Q: What does GGA-PBEsol give for a (001) thin film of CaIn2Ir4Sn4 (thickness ≈ 14 Å, indices referred to the ordered cell, Ge substituted for the outermost Sn)?
A: The density of states within about 0.2 eV of the Fermi energy is 0.443 states/eV per atom.

Task: estimate the r2SCAN+SOC result for the (100) surface plane of SrPtCuAs2 (P4/nmm, #129) (film thickness 8.7 Å).
Answer: density of states within about 0.2 eV of the Fermi energy 0.356 states/eV per atom